Calculated properties

(100)-oriented OS2Sb2 surface (Cmc21), 5.8 Å thick layer by HISS+SOC (remark: doubtful: the cells may differ in a second way, such as a distortion that only some of them made, so their differences needn't come from the stated change) => calculated smallest direct gap 1.797 eV
HfN6NbTi4 (P4mm), Zr-for-Hf substitution, sublattice concentration 1/4 by N12 => density of states within about 0.4 eV of the Fermi level 0.439 states/eV per atom
Hf4S7Se (Cm), nanosheet, 2 layers thick by r²SCAN+rVV10 => hole mass (harmonic mean over directions) 0.257 m_e
Co5Te6, film, in (10-11) orientation,, thickness of about 11 Å, with substitution of the outermost Te by S by r²SCAN => density of states within about 0.2 eV of the Fermi level 0.747 states/eV per atom
Al3Co4GaHg4Rh4 (P-43m) by MACE-MPA-0 (machine-learned potential) => shear modulus (Hill average) 34.53 GPa, Young's modulus (Hill average) 96.89 GPa, highest zone-centre vibration of the computed cell 243.0 cm⁻¹, energy of mixing from RhCoHgAl and RhCoHgGa in the F-43m structure 0.812 meV/atom, Poisson's ratio (Hill average) 0.403, longitudinal speed of sound in a polycrystal 4.375 km/s
As2Ga4PSb (P-4m2), neutral Ga vacancy defect (next to 2 As and 2 Sb), 32 atoms per supercell, pure elements as reference by WC (remark: doubtful: it includes the strain energy of another functional's geometry) => formation energy 1.91 eV
(100)-oriented SSe5Sn5 surface (C2/m), 6.1 Å thick layer by PBEsol => work function 4.78 eV
CdF8H4Sr (F222) by GLLB-SC => calculated band gap 9.89 eV
Ge5Nb4Pt5 (P1), neutral O at an interstitial site, 28 atoms per supercell, pure elements as reference by r²SCAN => formation energy -1.18 eV
(100)-oriented CrKNa2O4 surface (I-42m), 8.6 Å thick layer by r²SCAN => net magnetic moment 0.12 μB/atom
Pt9CuZn2 (P4/mmm) by r²SCAN => density of states within about 0.4 eV of the Fermi level 0.736 states/eV per atom
(100)-oriented DyFe4Si2 surface (P42/mnm), 3.5 Å thick layer by PBEsol+DMFT => largest lasting moment of a d shell in the paramagnet 2.274 μB, largest instantaneous moment of a d shell 2.600 μB
N8NbTa3Zn2 (R-3m) by MACE-MPA-0 (machine-learned potential) => elastic Debye temperature 468.1 K
(111)-oriented BIr6Zr2 surface (Fm-3m), 9.3 Å thick layer by r²SCAN+SOC (remark: doubtful: it includes the strain energy of another functional's geometry) => surface energy 2.50 J/m2
Ga5PAs3Sb (Cm), Sn substituting for Sb, 1 in 5 by PBEsol => substitution energy 0.67 eV
NaCrSe2 (R3m), (11-20) surface, 7.4 Å film by PBEsol+DMFT => largest lasting moment of a d shell in the paramagnet 3.266 μB, largest instantaneous moment of a d shell 3.478 μB